At the B2GP-PLYP-D3(BJ)//ωB97X-D3(BJ) level, the gas-phase dissociative ionization e⁻ + InMe(OH) → In(OH)⁺ + CH3 + 2 e⁻ (remark: not checked against measurements) shows a thermochemical threshold energy at 0 K of 9.70 eV.

According to LAK on r²SCAN geometries, an O atom (bonded to 1 In, 1 Ga and 1 Zn at 1.86 to 2.13 Å) in amorphous oxide with a metal composition of In:Ga:Zn = 3:2:1 (quenched, defect-free, sample ID 1) (remark: such values missed their lab check; a learned potential made the glass) has a quadrupole coupling C_Q of ¹⁷O of 4.78 MHz.

According to HSE06 on r²SCAN+rVV10 geometries, Lu-doped layered hexagonal AlN (16.7% of cation sites, layers held flat) (ε_xx = ε_yy = +1% referred to the wurtzite phase's (0001) plane, one SQS realization, Al40Lu8N48) (remark: not checked against measurements) has a highest filled level relative to the wurtzite film's (aligned at the anions) of 1.41 eV and a lowest empty level relative to the wurtzite film's (aligned at the anions) of -0.03 eV.

According to LAK on r²SCAN geometries, c-Ge (Fd-3m) at a substitutional Al doping level of 2.0×10²⁰ cm⁻³ (atomic fraction 0.463%) (neutral dopants in a periodic supercell, undoped r2SCAN lattice parameters, without SOC, CBM taken at L) (remark: not checked against measurements) has a Fermi level below the valence band edge (undoped host with as many holes in rigid bands) of 0.150 eV and a density of states at the Fermi level (undoped host with as many holes in rigid bands) of 2.1e+21 per eV per cm³.

According to HSE06 on r²SCAN geometries, the metal with the most spin at an O vacancy holding one H (charge 0; with one electron trapped on metals) in amorphous indium-gallium oxide (1:5 In:Ga) (remark: not checked against measurements; a learned potential made the glass; this method's Ga and In couplings were 30 to 70% too small in two measured radicals; the isotropic part lacks core polarization; such forms are almost never the stable ones; some sites may ionize in a larger cell) has an isotropic ⁶⁹Ga hyperfine coupling (mean over 8 sites where that is Ga) of 2733 MHz, an isotropic ⁶⁹Ga hyperfine coupling (lowest of 8 sites where that is Ga) of 1079 MHz, an isotropic ⁶⁹Ga hyperfine coupling (highest of 8 sites where that is Ga) of 4004 MHz and a scatter (1σ) of the isotropic ⁶⁹Ga hyperfine coupling (over 8 sites where that is Ga) of 1149 MHz.

At the HSE06 on r²SCAN geometries level, a Zn atom (bonded to 5 O; 3.90 Å from the defect) at an O vacancy holding one H (charge -1; as H on metal; the missing O was bonded to 3 In and 1 Zn; nearest metals In at 1.7 Å, In at 2.1 Å, In at 2.5 Å, In at 2.7 Å and Zn at 3.7 Å) in amorphous In-Ga-Zn oxide (In:Ga:Zn = 3:1:2) (remark: such values missed their lab check; a learned potential made the glass; it may ionize in a larger cell; metals trap two of the electrons, and in HSE06 such forms are almost never as stable as charge +1) shows a quadrupole coupling C_Q of ⁶⁷Zn of -24.1 MHz.

At the r²SCAN+rVV10 level, a metal-ferroelectric-metal stack of (111)-oriented Pca2_1 HfO2 and Si-terminated CoSi2(111) at zero bias (6 cation planes thick, fluorite-type CoSi2 strained to fit the film, abrupt single-domain model, polarization counted from cubic fluorite, at the interface that the polarization points toward) (remark: not checked against measurements; the electrode is strained by up to 5.3%) shows an areal density of contacts from the film's Hf to the electrode's Co of 8.9 per nm², a shortest length of contacts from the film's Hf to the electrode's Co of 3.08 Å and a mean length of contacts from the film's Hf to the electrode's Co of 3.34 Å.

According to CCSD(T)//ωB97X-D3(BJ), the gas-phase dissociative electron attachment e⁻ + AsH2Me → AsHMe + H⁻ (remark: not checked against measurements) has a thermochemical threshold energy at 0 K of 2.36 eV.

According to r²SCAN+rVV10, the band of the wag of CH2 bonded to C and N (mixed with the umbrella of CH3 bonded to C; 3 modes per cell) at the reacting site after the step Si-H* + Hf(NEtMe)4 → Si-Hf(NEtMe)3* + HNEtMe on Si(100)-(2×1), with one H on each dimer atom (1.2 nm² cell) (remark: the product may have lower forms) has a harmonic wavenumber (intensity-weighted mean) of 1364 cm-1.

At the rev-vdW-DF2//r²SCAN+rVV10 level, the reaction O-H* + HfCl4 → O-HfCl3* + HCl (first ligand exchange) on hydroxylated monoclinic ZrO2(-111), with 2.3 terminal OH, 2.3 bridging OH and 2.3 H2O per nm² (calculated in a cell of 1.33 square nanometers) (remark: r2SCAN+rVV10 missed its lab check on barriers; a higher saddle may lie on the way; a lower path may exist; other bonds change too) shows an activation barrier (from the adsorbed state) of 1.39 eV.

According to optB88-vdW//r²SCAN+rVV10, the reaction Hf(NEtMe)4 → C12H31HfN4* + H* (by C-H scission; Hf(NEtMe)4 = tetrakis(ethylmethylamido)hafnium) at a full inhibitor layer of butanethiol (bound by BuSH → C4H9* + S* + ½ H2; 2.7 per nm²), less one molecule per cell, on bare W(110) surface (cell footprint 1.48 nm²) (remark: not checked against measurements) has a transition-state energy (relative to the separated reactants) of -0.89 eV, an activation barrier (from the adsorbed state) of 0.51 eV and a shift of the transition-state energy by the inhibitor (inhibited less uninhibited surface, each at its best site) of 1.83 eV.

According to rev-vdW-DF2, the reaction SiH4* + Cl* → SiH3* + HCl* on Sc/Si-terminated ScSi(010) (axes c < a < b) (remark: this method missed its lab check; the program warned about an electronic state; freeing the products takes more than this barrier; probably too high; no saddle, and the path may rise further; a reactant or product has no intact minimum) has an energy of the proposed path's top above the separately adsorbed reactants of 2.45 eV.

At the rev-vdW-DF2 level, the surface dissociation step CH3C(CH)CH2* + * → CH3C(CH)CH* + H* on Al/Ni-terminated NiAl(110) (remark: not checked against measurements) shows a reaction energy (each species adsorbed separately) of 0.04 eV.

At the HSE06 level, an O-on-N substitution (ON) in beta-Si3N4 (N site with Si coordination number 3 and average bond distance 1.74 Å, supercell moment 1 μB for charge -2, 0 μB for charge -3, metastable atomic arrangement for charge -2) (remark: it has rearranged away from the named sites; one charge is never the lowest (negative U)) shows a transition level above valence band (-2/-3) of 3.61 eV and a transition level below conduction band (-2/-3) of 2.15 eV.

According to B2GP-PLYP-D3(BJ)//ωB97X-D3(BJ), the gas-phase electron-impact dissociative ionization Mg(SH) + e⁻ → SH⁺ + Mg + 2e⁻ (remark: not checked against measurements) has a thermochemical threshold energy at 0 K of 12.30 eV.

According to CCSD(T)//ωB97X-D3(BJ), the gas-phase dissociation InMe2(OH) → InMe2 + OH (remark: not checked against measurements) has a bond dissociation energy at 0 K of 4.05 eV.